* diffusion of the Al vacancy along the coincidence interface of NiAl(110) with N-terminated wurtzite AlN(000-1), matched at 8:11 surface cells, rotated by 12.4°, AlN strained by 3.7% and -2.7%: DFT-PBEsol (remark: the same calculation in r2SCAN missed its lab check; an idealized interface) segregation energy of the defect from the NiAl lattice interior (negative = trapped at the boundary) -1.40 eV
* boundary diffusion of interstitial B along the [1-10]-axis Σ3 (112) symmetric tilt grain boundary in CsCl-type NiAl: RPBE (remark: not checked against measurements) segregation energy of the defect from the NiAl lattice interior (negative = trapped at the boundary) -1.60 eV